DFT results

r2SCAN ΔSCF on r2SCAN+rVV10 geometries run on hydroxylated α-cristobalite SiO₂(101) (single silanols, 4.9 OH/nm²), O atom (in F4HO2W; bonded to O and W) of the adsorbed product of the step O-WF5* + H2O2 → O-WF4(OOH)* + HF (earlier: WF6 binds at O-H and loses F as HF), adsorbed at an areal density of 0.61/nm² (remark: its lab check passed, but had no case like this; the product may have lower forms; less sure, as electrons probably drifted into a level that the hole pulls down) finished: binding energy E_b of the oxygen 1s level with respect to the vacuum level of the surface without adsorbates (calibrated to one measured line) = 539.45 eV, oxygen 1s core-electron binding energy shift (ΔCEBE) from the same level in the substrate = 1.48 eV, screening component of the substrate-referenced oxygen 1s binding-energy shift = -0.94 eV